compound, case, functional, remark, ⁶⁹Ga Fermi-contact hyperfine constant [MHz], smallest-magnitude principal value of the ⁶⁹Ga hyperfine tensor [MHz], ⁶⁹Ga hyperfine principal value (intermediate in magnitude) [MHz], ⁶⁹Ga hyperfine tensor eigenvalue of greatest magnitude [MHz]
amorphous InGaZnO4 of low density (5.24 g/cm³), "Ga atom (neighbours O at 1.81, 1.82, 1.87 and 1.92 Å; nearest metal Zn at 2.88 Å; 4.72 Å from the defect) at an O vacancy (charge +1; the missing O was bonded to 1 In, 1 Ga and 1 Zn; nearest metals In at 2.3 Å, Zn at 2.6 Å, Zn at 2.8 Å, Ga at 2.9 Å and In at 3.1 Å)", DFT (r2SCAN), not checked against measurements; a learned potential made the glass; it may ionize in a larger cell; this method's Ga and In couplings were 30 to 70% too small in two measured radicals; the isotropic part lacks core polarization; this form is never the stable one in HSE06, 92.1, 88.9, 89.3, 98.2
amorphous indium gallium oxide with an atomic In:Ga ratio of 1:5, "Ga atom (neighbours O at 1.86, 1.89 and 1.89 Å; nearest metal Ga at 2.80 Å; 1.6 Å from the defect) with the most spin in its sphere at an O vacancy (charge +1; the missing O was bonded to 3 Ga; nearest metals Ga at 1.6 Å, Ga at 1.8 Å, Ga at 2.1 Å, Ga at 3.2 Å and Ga at 3.9 Å)", HSE06 on r2SCAN geometries, not checked against measurements; a learned potential made the glass; this method's Ga and In couplings were 30 to 70% too small in two measured radicals; the isotropic part lacks core polarization; this form is never the stable one in HSE06, 1588, 1520, 1524, 1722
amorphous gallium zinc oxide with an atomic Ga:Zn ratio of 5:1, "Ga atom (neighbours O at 1.88, 1.92, 2.00, 2.01 and 2.03 Å; nearest metal Ga at 2.85 Å; 4.36 Å from the defect) at an O vacancy holding two H (charge +1; as H2; the missing O was bonded to 3 Ga; nearest metals Ga at 1.7 Å, Ga at 2.6 Å, Ga at 2.8 Å, Ga at 2.9 Å and Ga at 3.4 Å)", HSE06 on r2SCAN geometries, not checked against measurements; a learned potential made the glass; this method's Ga and In couplings were 30 to 70% too small in two measured radicals; the isotropic part lacks core polarization; this form is never the stable one in HSE06, 67.5, 65.1, 65.2, 72.3
amorphous form of Ga2O3, "Ga atom (neighbours O at 1.83, 1.85, 1.86 and 1.87 Å; nearest metal Ga at 3.09 Å; 4.55 Å from the defect) at an O vacancy (charge +1; the missing O was bonded to 3 Ga; nearest metals Ga at 1.6 Å, Ga at 1.9 Å, Ga at 2.3 Å, Ga at 3.0 Å and Ga at 3.7 Å)", HSE06 on r2SCAN geometries, not checked against measurements; a learned potential made the glass; this method's Ga and In couplings were 30 to 70% too small in two measured radicals; the isotropic part lacks core polarization; this form is never the stable one in HSE06, 43.0, 40.3, 40.7, 47.8
amorphous Ga-Zn oxide (Ga:Zn = 2:1), "Ga atom (neighbours O at 1.84, 1.85 and 1.97 Å; nearest metal Zn at 2.80 Å; 2.26 Å from the defect) with the most spin in its sphere at an O vacancy (charge +1; the missing O was bonded to 2 Ga and 2 Zn; nearest metals Ga at 2.2 Å, Ga at 2.3 Å, Zn at 2.4 Å, Zn at 2.6 Å and Ga at 3.5 Å)", HSE06 on r2SCAN geometries, not checked against measurements; a learned potential made the glass; this method's Ga and In couplings were 30 to 70% too small in two measured radicals; the isotropic part lacks core polarization; this form is never the stable one in HSE06, 2231, 2159, 2162, 2373